monoclinic SrMgCo2F8 (space group P2/m) by r2SCAN+U -> Neel temperature 5.6 K, mean field temperature 21 K, Curie Weiss temperature -8.6 K, magnon bandwidth 4.4 meV, fastest magnon speed 1.5 km/s, slowest magnon speed 0.06 km/s
monoclinic Gd5As2O10Br (space group C2/m) by DFT (r2SCAN) -> Neel temperature 5.5 K, mean field temperature 11 K, Curie Weiss temperature -16 K, magnon bandwidth 0.95 meV, fastest magnon speed 0.24 km/s, slowest magnon speed 0.17 km/s